First-principles data

Task: estimate the LAK on r2SCAN geometries result for W-substituted anatase TiO2 (I41/amd) ([W] = 9.1×10²⁰ cm⁻³, 3.12% of Ti sites) (periodic charge-neutral doping, pristine r2SCAN lattice constants, SOC not included) (remark: not checked against measurements).
Answer: E_F − E_CBM of the pure host at equal electron concentration with a homogeneous compensating background charge 0.438 eV

Q: What does LAK on r2SCAN geometries give for MgZnO2 (Pmc21) with Si on 12.5% of the Mg sites (2.6×10²¹ cm⁻³) (ordered alloy, periodic array of neutral dopants, at the undoped r2SCAN lattice, no spin-orbit coupling) (remark: not checked against measurements; the Fermi level is uncertain)?
A: The Fermi level position above the CBM is 2.064 eV.